Simulation summary

orthorhombic Nb5V (Cmmm) by GGA-PBEsol => density of states within about 0.2 eV of the Fermi level 1.573 states/eV per atom, shear modulus (Hill average) 27.60 GPa, Young's modulus (Hill average) 78.80 GPa, Poisson's ratio (Hill average) 0.428, longitudinal speed of sound in a polycrystal 5.072 km/s, transverse speed of sound in a polycrystal 1.803 km/s
TaCu (P-6m2) by HSE => elastic constant C13 73.37 GPa, elastic constant C33 283.7 GPa, elastic constant C44 46.47 GPa, Poisson's ratio (Hill average) 0.338, longitudinal speed of sound in a polycrystal 4.236 km/s, transverse speed of sound in a polycrystal 2.093 km/s
Cr3Co6In2Ga (Immm) by HSE => calculated band gap 0.0 eV
zircon-type BiVO4, +1.6% equibiaxial strain in (001) by GGA-PBEsol => calculated band gap 2.7 eV
cubic La6LuScO2 (Fm-3m), -1% equibiaxial strain in (001) by GGA-PBEsol (remark: without LO-TO splitting) => highest zone-center phonon 357 cm⁻¹
Sn4GeS4Se6 (P3m1) by PET-OMAD-S+D3(BJ) (machine-learned potential) (remark: doubtful: it relaxed to a cell whose proportions differ from the given one's by over 8%) => shear modulus (Hill average) 21.32 GPa, Young's modulus (Hill average) 55.06 GPa, elastic constant C11 113.9 GPa, elastic constant C12 40.95 GPa, elastic constant C13 30.26 GPa, elastic constant C33 36.68 GPa
chalcopyrite BeSiN2 (I-42d), -1.5% biaxial strain in the (100) plane by r²SCAN => lattice constant c 7.998 Å, density 3.303 g/cm³, mean distance to the nearest neighbour 1.739 Å, shortest distance from Si to its first shell of neighbours 1.733 Å, longest distance from Si to its first shell of neighbours 1.734 Å, strain normal to the (100) plane 1.165 %; vs expt.: unstrained BeSiN2 (wurtzite, P63mc): density 3.24 g/cm³ (X-ray density)
orthorhombic Rb4I3BrF4 (Amm2) by PET-MAD-S 1.6 (machine-learned potential) => formation energy -2.0 eV per atom
orthorhombic CdSO4 (Cmcm) by LDA => calculated smallest direct gap 3.513 eV
tetragonal Sn7Sb (I-42m) by GGA-PBEsol => volume 27 Å³ per atom
monoclinic Fr2Li3I5 (C2/m) by GGA-PBEsol => volume 38 Å³ per atom
trigonal Zr2SnS3Se3 (P3m1) by r²SCAN+D3(BJ) => formation energy -1.3 eV per atom
AlSbO4 (P21/c), on the lattice of ScSbO4 by r²SCAN => static dielectric constant 21; vs expt.: unstrained AlSbO4 (P42/mnm): static permittivity 6.3 (ceramic, at 4 GHz)
rhombohedral CaB2HfO6 (R-3c) by DD-PBE0 => calculated band gap 8.5 eV
SrCaCdS3 (C2/c) by MACE-MPA-0+D3(BJ) (machine-learned potential) => shear modulus (Hill average) 31.13 GPa, Young's modulus (Hill average) 79.70 GPa, Poisson's ratio (Hill average) 0.280, longitudinal speed of sound in a polycrystal 5.025 km/s, transverse speed of sound in a polycrystal 2.777 km/s, elastic Debye temperature 323.7 K
cubic Ni2CoGa (F-43m) by HSE => volume 12 Å³ per atom